DFT results

Measurements on TiAl (phase not stated) find a band gap of 0 eV (metallic, no gap).
Task: estimate the PBEsol+DMFT at 600 K with a fixed double counting, paramagnetic result for γ-TiAl (P4/mmm).
Answer: paramagnetic DMFT band gap 0.0 eV, ratio of the DMFT effective mass to the band mass 1.32, electronic specific heat coefficient γ per formula unit from dynamical mean-field theory 6.0 mJ/(mol K²), DMFT local moment μ_loc (instantaneous) 1.664 Bohr magnetons and long-lived local magnetic moment (DMFT) 0.32 Bohr magnetons

Q: What does r²SCAN give for Al16Pd7Ti6(110) (Fm-3m)?
A: The E_surf is 1.64 J/m2.

Experimentally, MgO4Ti2 (Fd-3m) has a density of 4.05 g/cm³ (spinel, pycnometry).
Q: What does PBEsol give for MgO4Ti2 (Fd-3m)?
A: The density ρ is 4.09 g/cm3, the signed distance to the hull of all other phases (positive above) is 42 meV/atom and the electronic density of states at the Fermi level N(E_F) is 0.62 per eV per atom.

Task: estimate the HSE06 result for CaCl4In2 (Pbam).
Answer: computed E_gap 2.98 eV

Q: What does the RPA on a reaction (on r2SCAN's orbitals) give for orthorhombic CsH3Mg?
A: The RPA mean reaction energy for full H2 release is 1.18 eV per molecule.

Q: What does r2SCAN+rVV10 give for the (001) surface of AgIn2AsTe2 (I-4m2)?
A: The ionization potential (IP) is 5.00 eV.

Q: What does r²SCAN give for O2Pa(110) (Fm-3m)?
A: The work function Φ is 2.31 eV.

Q: What does HSE06 give for GeIn2Te (I-42d)?
A: The computed E_gap is 0.39 eV.

Task: estimate the r2SCAN+rVV10 result for the (30-1) surface of InSb3Se6 (P21/m) (remark: perhaps lowered by a distortion).
Answer: E_surf 0.21 J/m2

Q: What does r2SCAN+rVV10 give for BNa3S3 (C2/c)?
A: The net spin moment is 0.00 μ_B/atom.

Q: What does r²SCAN give for Co5FeGa6 (Immm)?
A: The computed E_gap is 0.00 eV.

Task: estimate the r2SCAN+rVV10 result for GeSbSe(100) (C2/m).
Answer: ionization potential (IP) 4.77 eV